Simulation summary

ωB97M-V/SMD//B3LYP-D4 predicts that the aqueous cleavage of the Ge-Ge bond of Ge(GeH3)2(OH)-GeH3 (a cluster model of germanium) by water (helped by H3PO4) (3 further explicit waters, etchant at 1 mol/L, an alternative to the lowest path found, direct path with no adduct) (remark: this method missed its lab check; ωB97M-V's barriers for Ge and SiGe are far above those from measured etch rates) has a maximum Gibbs energy rise from the reactants or any minimum to a later transition state at 25 °C of 150.7 kJ/mol.

ωB97M-V/C-PCM//B3LYP-D4 predicts that the aqueous cleavage of the Cd-S bond of Cd(OH)(H2O)2-SH (a cluster model of CdS) by HF (3 further explicit waters, etchant at 1 mol/L, an alternative to the lowest path found, direct path with no adduct) (remark: this method missed its lab check; the metal has fewer neighbors than in many solids, so may react far more easily than its film; the metal may hold too few waters; ωB97M-V's barriers on metals are below measured ones) has a maximum Gibbs energy rise from the reactants or any minimum to a later transition state at 25 °C of 69.9 kJ/mol.

PBE0-D3(BJ)/SMD//B3LYP-D4 gives aqueous Si-N scission with HF as the etching species (SiF3-NHCH3 cluster for SiCN) (plus 3 explicit H2O, etchant conc. 1 M, proceeding associatively on a path other than the lowest found) (remark: this method missed its lab check; rough, as a constrained structure stands in for a saddle; ωB97M-V's Si-N barriers are far below those from measured etch rates) a maximum Gibbs energy rise from the reactants or any minimum to a later transition state at 25 °C of 75.1 kJ/mol.

r2SCAN-D4/SMD//B3LYP-D4 gives the H3PO4-facilitated splitting of the Si–N linkage of SiF3-NHSi(NH2)3 (a molecular model of silicon nitride) by water in aqueous media (plus 3 explicit H2O, etchant conc. 1 M, proceeding associatively on a path other than the lowest found) (remark: this method missed its lab check; ωB97M-V's Si-N barriers are far below those from measured etch rates) a maximum Gibbs energy rise from the reactants or any minimum to a later transition state at 25 °C of 19.7 kJ/mol.

PBE0-D3(BJ)/SMD//B3LYP-D4 gives HF-induced Si–N bond scission at the Si(OH)2-NH unit of the silicon nitride model ring Si(OH)2NH(SiH2NH) in water (3 more waters included explicitly, 1 mol dm⁻³ etchant, proceeds directly with no adduct) (remark: this method missed its lab check; ωB97M-V's Si-N barriers are far below those from measured etch rates) a maximum Gibbs energy rise from the reactants or any minimum to a later transition state at 25 °C of 27.6 kJ/mol and a log10 of the Eyring rate constant per bond (s⁻¹) at 25 °C and 1 M etchant of 8.0.

ωB97M-V/SMD//B3LYP-D4 gives Si–N bond cleavage by H3PO4 together with H3O⁺ in the silicon nitride cluster model Si(NHSiH3)2(OH)-NHSiH3 in aqueous solution (associative alternative to the most favorable pathway found, 1 M etchant as a preformed complex, 3 added explicit waters) (remark: this method missed its lab check; ωB97M-V's Si-N barriers are far below those from measured etch rates) a maximum Gibbs energy rise from the reactants or any minimum to a later transition state at 25 °C of 48.2 kJ/mol.

LC-ωPBE-D3(BJ)/SMD//B3LYP-D4 gives the aqueous cleavage of the Si-N bond of Si(OH)3-NHSiH3 (a cluster model of silicon nitride) by F⁻ (6 further explicit waters, etchant at 1 mol/L, associative path) (remark: this method missed its lab check; ωB97M-V's Si-N barriers are far below those from measured etch rates) a maximum Gibbs energy rise from the reactants or any minimum to a later transition state at 25 °C of 47.9 kJ/mol and a log10 of the Eyring rate constant per bond (s⁻¹) at 25 °C and 1 M etchant of 4.4.

ωB97M-V/C-PCM//B3LYP-D4 predicts that the oxidation of the Ge–Si bond in the SiGe cluster model GeH2(SiH3)-SiH3 by H2O2 in aqueous solution (microsolvated by 4 additional waters, etchant at 1 mol L⁻¹, alternative to the lowest-energy path found, oxidation in a single step) (remark: this method missed its lab check; ωB97M-V's barriers for Ge and SiGe are far above those from measured etch rates) has a maximum Gibbs energy rise from the reactants or any minimum to a later transition state at 25 °C of 143.5 kJ/mol.

r2SCAN-D4/SMD//B3LYP-D4 gives the aqueous cleavage of the Si-N bond of Si(NH2)2(OH)-NH2 (a cluster model of silicon nitride) by H2F3⁻ (3 further explicit waters, etchant at 1 mol/L, associative path) (remark: this method missed its lab check; ωB97M-V's Si-N barriers are far below those from measured etch rates) a Gibbs energy of activation at 25 °C taken as the largest increase from the reactants or any preceding minimum on or off the reaction path of 30.2 kJ/mol and a log10 of the Eyring rate constant per bond (s⁻¹) at 25 °C and 1 M etchant of 7.5.

PBE0-D3(BJ)/SMD//B3LYP-D4 predicts that the H3PO4-facilitated splitting of the Si–N linkage of Si(NH2)2F-NHSiH3 (a molecular model of silicon nitride) by water in aqueous media (3 additional explicit H₂O, etchant at 1 mol L⁻¹, associative reaction path) (remark: this method missed its lab check; probably overstates the barrier, as another protonated group would leave first; another of the molecules may react from a side branch more easily; ωB97M-V's Si-N barriers are far below those from measured etch rates) has a maximum Gibbs energy rise from the reactants or any minimum to a later transition state at 25 °C of 65.3 kJ/mol and a log10 of the Eyring rate constant per bond (s⁻¹) at 25 °C and 1 M etchant of 1.4.

ωB97M-V/SMD//B3LYP-D4 gives the aqueous cleavage of the Si-O bond of Si(OSiH3)(OH)2-OSiH3 (a cluster model of SiO2) by F⁻ (1 further explicit water, etchant at 1 mol/L, associative path) (remark: this method missed its lab check; with so few waters the barrier may be far off) a maximum Gibbs energy rise from the reactants or any minimum to a later transition state at 25 °C of 45.7 kJ/mol, a log10 of the Eyring rate constant per bond (s⁻¹) at 25 °C and 1 M etchant of 4.8 and a per-bond log_10(k_TST/L mol⁻¹ s⁻¹) at 25 °C in the dilute limit of 7.7.

PBE0-D3(BJ)/SMD//B3LYP-D4 gives the HO2⁻-driven Si-O bond cleavage in water of the low-k OSG cluster model Si(CH3)(OH)2-OSi(OH)3, with HO2⁻ keeping its O-O bond (3 additional explicit H₂O, etchant at 1 mol L⁻¹, associative reaction path) (remark: this method missed its lab check) a maximum Gibbs energy rise from the reactants or any minimum to a later transition state at 25 °C of 75.8 kJ/mol and a log10 of the Eyring rate constant per bond (s⁻¹) at 25 °C and 1 M etchant of -0.5.

r2SCAN-D4/SMD//B3LYP-D4 predicts that the Si–Br bond-breaking reaction in water between HF and the Si(SiH3)3–Br cluster model of halogen-etched Si (1 extra explicit H2O, 1 M etchant, associative mechanism) (remark: this method missed its lab check) has a maximum Gibbs energy rise from the reactants or any minimum to a later transition state at 25 °C of 36.1 kJ/mol and a log10 of the Eyring rate constant per bond (s⁻¹) at 25 °C and 1 M etchant of 6.5.

LC-ωPBE-D3(BJ)/SMD//B3LYP-D4 gives the cleavage of the W–O bond by aqueous F⁻ in the WO2(OH)-OWO2OH cluster model of WO3 (4 added explicit waters, c(etchant) = 1 mol/L, via initial addition of the new group to the metal) (remark: this method missed its lab check; the metal has fewer neighbors than in many solids, so may react far more easily than its film; the metal may hold too few waters; ωB97M-V's barriers on metals are below measured ones; forms with a further bridge, which can be much lower, were left out) a maximum Gibbs energy rise from the reactants or any minimum to a later transition state at 25 °C of 39.7 kJ/mol and a log10 of the Eyring rate constant per bond (s⁻¹) at 25 °C and 1 M etchant of 5.8.

ωB97M-V/C-PCM//B3LYP-D4 predicts that the aqueous cleavage of the Ge-O bond of Ge(GeH3)(OH)2-OGeH3 (a cluster model of germanium's native oxide) by acid hydrolysis with H3O⁺ (3 additional explicit H₂O, etchant at 1 mol L⁻¹, associative reaction path) (remark: this method missed its lab check; probably too high, as the hydronium must stay beside the bond) has a maximum Gibbs energy rise from the reactants or any minimum to a later transition state at 25 °C of 43.8 kJ/mol and a log10 of the Eyring rate constant per bond (s⁻¹) at 25 °C and 1 M etchant of 5.1.

ωB97M-V/C-PCM//B3LYP-D4 predicts that the Si-O bond-breaking step in wet etching of low-k SiCOH (modeled by the Si(CH3)(OH)2-OSiH3 cluster) by H3PO4 in water (without additional explicit water molecules, etchant 1 mol L⁻¹, direct path (no adduct)) (remark: this method missed its lab check) has a maximum Gibbs energy rise from the reactants or any minimum to a later transition state at 25 °C of 97.1 kJ/mol and a log10 of the Eyring rate constant per bond (s⁻¹) at 25 °C and 1 M etchant of -4.2.

LC-ωPBE-D3(BJ)/SMD//B3LYP-D4 gives the bond-cleaving attack of HF, accompanied by HCl, on the Si–N bond of the Si3N4 cluster model Si(NHSiH3)(NH2)2-NH2 in water (extra explicit H2O: 3, etchant: 1 mol/L, preassociated, mechanism: associative) (remark: this method missed its lab check; ωB97M-V's Si-N barriers are far below those from measured etch rates) a maximum Gibbs energy rise from the reactants or any minimum to a later transition state at 25 °C of 36.2 kJ/mol and a log10 k (Eyring, per bond, k in s⁻¹, 25 °C, 1 M preassociated etchant) of 6.5.

PBE0-D3(BJ)/SMD//B3LYP-D4 predicts that the aqueous cleavage of the Si-Ge bond of Si(OH)-Ge at a corner of a ten-atom cage cut from silicon and capped with H, as on a (111) face, with Si elsewhere (a cluster model of SiGe) by OH⁻ (3 further explicit waters, etchant at 1 mol/L, an alternative to the lowest path found, associative path) (remark: this method missed its lab check; ωB97M-V's barriers for Ge and SiGe are far above those from measured etch rates) has a maximum Gibbs energy rise from the reactants or any minimum to a later transition state at 25 °C of 68.7 kJ/mol.

PBE0-D3(BJ)/SMD//B3LYP-D4 predicts that the reaction in which H2PO4⁻ cleaves the B–O bond of the borosilicate glass model fragment BF2-OSi(OH)3 in an aqueous medium (plus 3 explicit H2O, etchant conc. 1 M, proceeding associatively on a path other than the lowest found) (remark: this method missed its lab check; rough, as a constrained structure stands in for a saddle) has a maximum Gibbs energy rise from the reactants or any minimum to a later transition state at 25 °C of 76.0 kJ/mol.

LC-ωPBE-D3(BJ)/SMD//B3LYP-D4 gives aqueous Si-Ge scission with HF as the etching species (Si(OH)3-Ge(SiH3)3 cluster for SiGe) (3 additional explicit H₂O, etchant at 1 mol L⁻¹, associative reaction path) (remark: this method missed its lab check; ωB97M-V's barriers for Ge and SiGe are far above those from measured etch rates) a maximum Gibbs energy rise from the reactants or any minimum to a later transition state at 25 °C of 57.9 kJ/mol and a log10 of the Eyring rate constant per bond (s⁻¹) at 25 °C and 1 M etchant of 2.7.

ωB97M-V/C-PCM//B3LYP-D4 predicts that NH3-mediated hydrolytic Ge–Ge scission of GeH(GeH3)(OH)-GeH3, a cluster model for germanium, in water (3 additional explicit H₂O, etchant at 1 mol L⁻¹, associative reaction path) (remark: this method missed its lab check; ωB97M-V's barriers for Ge and SiGe are far above those from measured etch rates) has a maximum Gibbs energy rise from the reactants or any minimum to a later transition state at 25 °C of 115.7 kJ/mol and a log10 of the Eyring rate constant per bond (s⁻¹) at 25 °C and 1 M etchant of -7.5.

PBE0-D3(BJ)/SMD//B3LYP-D4 gives aqueous Si–Si hydrolysis of the silicon model cluster SiF3–SiH(SiH3)2 (neat H₂O, associative path, 3 added explicit H₂O) (remark: this method missed its lab check) a maximum Gibbs energy rise from the reactants or any minimum to a later transition state at 25 °C of 74.2 kJ/mol and a log10 of the per-bond transition state theory rate in s⁻¹ at 25 °C in pure H2O of -0.2.

r2SCAN-D4/SMD//B3LYP-D4 predicts that the aqueous oxidation of the Si-As bond of SiH2(OH)-AsH2 (a cluster model of arsenic-doped silicon) by H2O2 with HCl (stepwise oxidation by 1 molar preassociated etchant with 3 added explicit waters) (remark: this method missed its lab check) has a maximum Gibbs energy rise from the reactants or any minimum to a later transition state at 25 °C of 52.6 kJ/mol and a log10 k (Eyring, per bond, k in s⁻¹, 25 °C, 1 M preassociated etchant) of 3.6.

PBE0-D3(BJ)/SMD//B3LYP-D4 gives the Si-C bond-breaking step in wet etching of low-k SiCOH (modeled by the Si(OH)3-CH3 cluster) by HF in water (plus 4 explicit H2O, etchant conc. 1 M, proceeding associatively on a path other than the lowest found) (remark: this method missed its lab check) a maximum Gibbs energy rise from the reactants or any minimum to a later transition state at 25 °C of 165.5 kJ/mol.